Calculated properties

- MgF$_2$(110), ligand transfer F* + SiHCl(CH3)2 → Cl* + SiHF(CH3)2, which hands Cl to a top Mg atom (originally bonded to 5 F), periodic surface cell, 1.58 nm² in area: r²SCAN+rVV10 Bader charge of the reacting F atom in the activated complex -0.90 e, Bader charge of the reacting Si atom in the activated complex 2.90 e, Bader charge of the reacting Cl atom in the activated complex -0.79 e
- bare Ru(0001) slab, reaction C5HF6O2* + H2O → Hhfac + OH* at a full inhibitor layer of hexafluoroacetylacetone (enol) (bound by Hhfac → C5HO2F6* + ½ H2; 2.5 per nm²), 1.57 nm² of surface per supercell: r²SCAN+rVV10 q$_B$(reacting F, TS) from Bader charge analysis -0.68 e, q$_B$(reacting H, TS) from Bader charge analysis 0.63 e
- fluorinated β-Ga$_2$O$_3$(010) with 11.6 F/nm², ligand transfer F* + TiCl4 → Cl* + TiFCl3, which hands Cl to a top Ga atom (originally bonded to 3 F and 2 O), periodic surface cell, 1.37 nm² in area: r²SCAN+rVV10 (remark: the saddle may be that of another motion; the surface is metastable, as it has a lower form) Bader charge of the reacting F atom in the activated complex -0.74 e, Bader charge of the reacting Ti atom in the activated complex 2.10 e, Bader charge of the reacting Cl atom in the activated complex -0.55 e
- Rh(111) with 4.0 F per nm² on its terrace, etch step *RhF3 + *F → RhF4(g) (the Rh is an adatom, and takes F from the terrace), 0.99 nm² cell: r²SCAN+rVV10 (remark: r2SCAN+rVV10's magnetism here may be an artefact) Bader charge of the reacting F atom in the activated complex -0.62 e
- α-AlF$_3$(01-12), six-coordinated site, ligand transfer F* + Si(CH3)4 → CH3* + SiF(CH3)3, which hands CH3 to a top Al atom (originally bonded to 6 F), periodic surface cell, 1.92 nm² in area: r²SCAN+rVV10 Bader charge of the reacting F atom in the activated complex -0.87 e, Bader charge of the reacting Si atom in the activated complex 2.83 e, Bader charge of the reacting C atom in the activated complex -0.69 e
- Cu (110) surface, no adsorbates, etch step HF(g) → F (on 2 Cu) + H (on 3 Cu) (HF breaking its H-F bond), periodic surface cell, 1.08 nm² in area: r²SCAN+rVV10 Bader charge of the reacting F atom in the activated complex -0.71 e, Bader charge of the reacting H atom in the activated complex 0.21 e
- TiN(111) fully covered by F atoms sitting where the next N layer would be, reaction F* + aniline → NHPh* + HF, 0.93 nm² of surface per supercell: r²SCAN+rVV10 q$_B$(reacting F, TS) from Bader charge analysis -0.76 e, q$_B$(reacting N, TS) from Bader charge analysis -1.31 e, q$_B$(reacting H, TS) from Bader charge analysis 0.68 e
- fluorinated α-Al$_2$O$_3$(0001) with 15.3×10¹⁴ F/cm², ligand transfer F* + Al(CH3)3 → CH3* + AlF(CH3)2, which hands CH3 to a top Al atom (originally bonded to 3 O and 3 F), periodic surface cell, 1.37 nm² in area: r²SCAN+rVV10 Bader charge of the reacting F atom in the activated complex -0.95 e, Bader charge of the reacting C atom in the activated complex -0.94 e